DFT results

Crystal	System	Theory	Remark	Result
a-Al2O3/a-SiO2 stack	O atom (bonded to 1 Si at 1.63 Å and 2 Al at 1.87 to 1.88 Å; 2.5 Å from the defect's centre; 1.1 Å into the amorphous Al2O3 from the interface) at an O vacancy with added F (charge +1; 0.3 Å into the amorphous Al2O3 from the interface) in a stack	r2SCAN ΔSCF on HSE06 geometries	atoms' shifts narrowly missed their lab check; one small model of the interface; includes a wider rearrangement of the stack	O 1s BE shift vs. the same atom without the defect 1.45 eV
substitutional Fe on the W site with an adjacent H adatom in freestanding single-layer 2H-WSe2	-	dielectric-dependent range-separated hybrid r2SCAN	a charge is only barely stable	preferred charge state when the Fermi level lies at the middle of the band gap 0.00 e; highest stable charge state 1 e; lowest thermodynamically stable charge state -2 e
clean (0001) facet of Ru	reaction Ru(tmm)(CO)3 → Ru(tmm)(CO)2* + CO* (Ru(tmm)(CO)3 = tricarbonyl(trimethylenemethane)ruthenium) at a full inhibitor layer of benzaldehyde (bound by benzaldehyde → C7H5O* + ½ H2; 2.5 per nm²), less one molecule per cell,, A = 1.57 nm², P = 10 Pa	transition-state theory on rev-vdW-DF2//r2SCAN+rVV10	not checked against measurements; from a constrained structure, not a true saddle; the inhibitors move aside, over an unknown barrier; the rate leaves out the wait in a deeper state, so may be far too fast; the top may be a constrained point on the way into the layer; with estimated vibrations	log k (base 10, k in s⁻¹) for the surface reaction from the adsorbed state at 250 °C 6.7
gas-phase reaction BMe2Cl → BMe2 + Cl	-	PBE0-D3(BJ)	not checked against measurements	bond dissociation enthalpy, ΔH_298 513.8 kJ/mol; ΔS_rxn at 298 K and 1 bar 142 J/(mol K)